{"formula": "α-cristobalite SiO2(101) with 4.9 Q³ silanols/nm²", "case": "C atom (in C5H15N2Si; bonded to 3 H and N; one of 4 alike) of the adsorbed product of the step O-H* + SiMe2(NMe2)2 → O-SiMe(NMe2)2* + CH4, areal coverage of 0.61 per square nanometer", "xc": "r²SCAN on r²SCAN+rVV10 geometries", "remark": "the product may have lower forms", "initial-state Bader charge of C (no core hole) [e]": 0.30, "Bader charge of C with the core hole (hole charge included) [e]": -0.77, "Bader electron gain ΔN of the adsorbate in response to core ionization (overestimates the transferred charge)": 0.07, "difference between the highest and lowest initial-state C 1s shifts of like atoms [eV]": 0.48}
{"formula": "(2×2)-O_hcp/Ru(0001) at θ_O = 0.25", "case": "C atom (bonded to 3 H and C; one of 3 alike) of intact adsorbed NEt3, areal coverage of 0.99 per square nanometer", "xc": "r²SCAN on r²SCAN+rVV10 geometries", "initial-state Bader charge of C (no core hole) [e]": 0.04, "difference between the highest and lowest initial-state C 1s shifts of like atoms [eV]": 0.11}